Computed values

hexagonal Be2Hf [P6/mmm, #191], r2SCAN-optimized geometry
functional: HSE06 + Boltzmann transport with a constant mean free path
remark: the same calculation in r2SCAN missed its lab check; the lattice has imaginary phonons at 295 K in one or more functionals
ordinary weak-field Hall coefficient at 295 K (negative if electron-like) (field along a): 0.814 ×10⁻¹⁰ m³/C
ordinary weak-field Hall coefficient at 295 K (negative if electron-like) (field along c): 3.39 ×10⁻¹⁰ m³/C
ordinary weak-field Hall coefficient at 295 K (negative if electron-like) (averaged over directions): 1.67 ×10⁻¹⁰ m³/C

tetragonal CuZrSi2 [P4/nmm, #129], r2SCAN-optimized geometry
functional: LAK + Boltzmann transport with a constant mean free path
remark: the same calculation in r2SCAN missed its lab check
ordinary weak-field Hall coefficient at 295 K (negative if electron-like) (field along a): 6.63 ×10⁻¹⁰ m³/C
ordinary weak-field Hall coefficient at 295 K (negative if electron-like) (field along c): 1.67 ×10⁻¹⁰ m³/C
ordinary weak-field Hall coefficient at 295 K (negative if electron-like) (averaged over directions): 4.98 ×10⁻¹⁰ m³/C

trigonal Al2SrSi2 [P-3m1, #164], r2SCAN-optimized geometry
functional: LAK + Boltzmann transport with a constant mean free path
remark: the same calculation in r2SCAN missed its lab check; its Fermi surface is small, so slight doping could change this greatly; the mean Hall coefficient's sign depends on the scattering that is assumed; so anisotropic that a polycrystal's value can lie far from the mean
ordinary weak-field Hall coefficient at 295 K (negative if electron-like) (field along a): -44.0 ×10⁻¹⁰ m³/C
ordinary weak-field Hall coefficient at 295 K (negative if electron-like) (field along c): -6.96 ×10⁻¹⁰ m³/C
ordinary weak-field Hall coefficient at 295 K (negative if electron-like) (averaged over directions): -31.7 ×10⁻¹⁰ m³/C

orthorhombic Zn5Sr [Pnma, #62], r²SCAN geometry, b < c < a setting
functional: LAK + Boltzmann transport with a constant relaxation time
remark: the same calculation in r2SCAN missed its lab check on Hall coefficients for a constant mean free path; a component's sign depends on the scattering that is assumed
ordinary weak-field Hall coefficient at 295 K (negative if electron-like) (field along a): 1.17 ×10⁻¹⁰ m³/C
ordinary weak-field Hall coefficient at 295 K (negative if electron-like) (field along b): -0.010 ×10⁻¹⁰ m³/C
ordinary weak-field Hall coefficient at 295 K (negative if electron-like) (field along c): -0.199 ×10⁻¹⁰ m³/C
ordinary weak-field Hall coefficient at 295 K (negative if electron-like) (averaged over directions): 0.319 ×10⁻¹⁰ m³/C

tetragonal In2Pt8As [P4/mmm, #123], r2SCAN-optimized geometry
functional: PBEsol + Boltzmann transport with a constant relaxation time
remark: the same calculation in r2SCAN missed its lab check on Hall coefficients for a constant mean free path
ordinary weak-field Hall coefficient at 295 K (negative if electron-like) (field along a): 5.59 ×10⁻¹⁰ m³/C
ordinary weak-field Hall coefficient at 295 K (negative if electron-like) (field along c): 10.1 ×10⁻¹⁰ m³/C
ordinary weak-field Hall coefficient at 295 K (negative if electron-like) (averaged over directions): 7.10 ×10⁻¹⁰ m³/C

Ca2SnGe2 [P4/mbm], r2SCAN structure
functional: r2SCAN + Boltzmann transport with a constant mean free path
remark: this method missed its lab check; the bands' parts of the mean Hall coefficient nearly cancel, so unequal scattering could change even its sign
ordinary weak-field Hall coefficient at 295 K (negative if electron-like) (field along a): -0.759 ×10⁻¹⁰ m³/C
ordinary weak-field Hall coefficient at 295 K (negative if electron-like) (field along c): 7.15 ×10⁻¹⁰ m³/C
ordinary weak-field Hall coefficient at 295 K (negative if electron-like) (averaged over directions): 1.88 ×10⁻¹⁰ m³/C

ThCr2Si2-type Rh2BaAs2 [I4/mmm, #139], r2SCAN-optimized geometry
functional: LAK + Boltzmann transport with a constant mean free path
remark: the same calculation in r2SCAN missed its lab check; the mean Hall coefficient's sign depends on the scattering that is assumed
ordinary weak-field Hall coefficient at 295 K (negative if electron-like) (field along a): -0.929 ×10⁻¹⁰ m³/C
ordinary weak-field Hall coefficient at 295 K (negative if electron-like) (field along c): -0.777 ×10⁻¹⁰ m³/C
ordinary weak-field Hall coefficient at 295 K (negative if electron-like) (averaged over directions): -0.878 ×10⁻¹⁰ m³/C

CaCdSn [P-62m], r2SCAN structure
functional: PBEsol + Boltzmann transport with a constant mean free path
remark: the same calculation in r2SCAN missed its lab check; the mean Hall coefficient's sign depends on the scattering that is assumed
ordinary weak-field Hall coefficient at 295 K (negative if electron-like) (field along a): -24.7 ×10⁻¹⁰ m³/C
ordinary weak-field Hall coefficient at 295 K (negative if electron-like) (field along c): -17.0 ×10⁻¹⁰ m³/C
ordinary weak-field Hall coefficient at 295 K (negative if electron-like) (averaged over directions): -22.1 ×10⁻¹⁰ m³/C

monoclinic In9Ni13 [C2/m, #12], r²SCAN geometry, b < c < a setting
functional: PBEsol + Boltzmann transport with a constant mean free path
remark: the same calculation in r2SCAN missed its lab check
ordinary weak-field Hall coefficient at 295 K (negative if electron-like) (averaged over directions): -1.12 ×10⁻¹⁰ m³/C

Zr2NiAs2 [P63/mmc], r2SCAN structure
functional: r2SCAN + SOC + Boltzmann transport with a constant mean free path
remark: the same calculation in r2SCAN missed its lab check
ordinary weak-field Hall coefficient at 295 K (negative if electron-like) (field along a): -26.8 ×10⁻¹⁰ m³/C
ordinary weak-field Hall coefficient at 295 K (negative if electron-like) (field along c): -29.5 ×10⁻¹⁰ m³/C
ordinary weak-field Hall coefficient at 295 K (negative if electron-like) (averaged over directions): -27.7 ×10⁻¹⁰ m³/C

hexagonal Be5Zr [P6/mmm, #191], r2SCAN-optimized geometry
functional: LAK + Boltzmann transport with a constant mean free path
remark: the same calculation in r2SCAN missed its lab check
ordinary weak-field Hall coefficient at 295 K (negative if electron-like) (field along a): 5.83 ×10⁻¹⁰ m³/C
ordinary weak-field Hall coefficient at 295 K (negative if electron-like) (field along c): 7.81 ×10⁻¹⁰ m³/C
ordinary weak-field Hall coefficient at 295 K (negative if electron-like) (averaged over directions): 6.49 ×10⁻¹⁰ m³/C

orthorhombic NiLuB4 [Pbam, #55], r2SCAN-optimized geometry with lattice parameters c < a < b
functional: LAK + Boltzmann transport with a constant relaxation time
remark: the same calculation in r2SCAN missed its lab check on Hall coefficients for a constant mean free path; the mean Hall coefficient's sign depends on the scattering that is assumed; so anisotropic that a polycrystal's value can lie far from the mean
ordinary weak-field Hall coefficient at 295 K (negative if electron-like) (field along a): 0.372 ×10⁻¹⁰ m³/C
ordinary weak-field Hall coefficient at 295 K (negative if electron-like) (field along b): 0.010 ×10⁻¹⁰ m³/C
ordinary weak-field Hall coefficient at 295 K (negative if electron-like) (field along c): 3.86 ×10⁻¹⁰ m³/C
ordinary weak-field Hall coefficient at 295 K (negative if electron-like) (averaged over directions): 1.41 ×10⁻¹⁰ m³/C

tetragonal Nb2La3N6 [I4/mmm, #139], r2SCAN-optimized geometry
functional: PBEsol + Boltzmann transport with a constant relaxation time
remark: the same calculation in r2SCAN missed its lab check on Hall coefficients for a constant mean free path; so anisotropic that a polycrystal's value can lie far from the mean
ordinary weak-field Hall coefficient at 295 K (negative if electron-like) (field along a): -5.53 ×10⁻¹⁰ m³/C
ordinary weak-field Hall coefficient at 295 K (negative if electron-like) (field along c): -11.6 ×10⁻¹⁰ m³/C
ordinary weak-field Hall coefficient at 295 K (negative if electron-like) (averaged over directions): -7.56 ×10⁻¹⁰ m³/C

rhombohedral Be17Hf2 [R-3m, #166], r2SCAN-optimized geometry
functional: LAK + Boltzmann transport with a constant relaxation time
remark: the same calculation in r2SCAN missed its lab check on Hall coefficients for a constant mean free path
ordinary weak-field Hall coefficient at 295 K (negative if electron-like) (field along a): 3.35 ×10⁻¹⁰ m³/C
ordinary weak-field Hall coefficient at 295 K (negative if electron-like) (field along c): 2.13 ×10⁻¹⁰ m³/C
ordinary weak-field Hall coefficient at 295 K (negative if electron-like) (averaged over directions): 2.94 ×10⁻¹⁰ m³/C

parkerite-type Bi2Rh3S2, r²SCAN geometry, cell setting with c < b < a
functional: HSE06 + Boltzmann transport with a constant mean free path
remark: the same calculation in r2SCAN missed its lab check; a component's sign depends on the scattering that is assumed; so anisotropic that a polycrystal's value can lie far from the mean
ordinary weak-field Hall coefficient at 295 K (negative if electron-like) (averaged over directions): -0.838 ×10⁻¹⁰ m³/C

rhombohedral Zr3O [R32, #155], r2SCAN-optimized geometry
functional: LAK + Boltzmann transport with a constant relaxation time
remark: the same calculation in r2SCAN missed its lab check on Hall coefficients for a constant mean free path; so anisotropic that a polycrystal's value can lie far from the mean
ordinary weak-field Hall coefficient at 295 K (negative if electron-like) (field along a): -11.2 ×10⁻¹⁰ m³/C
ordinary weak-field Hall coefficient at 295 K (negative if electron-like) (field along c): -3.54 ×10⁻¹⁰ m³/C
ordinary weak-field Hall coefficient at 295 K (negative if electron-like) (averaged over directions): -8.66 ×10⁻¹⁰ m³/C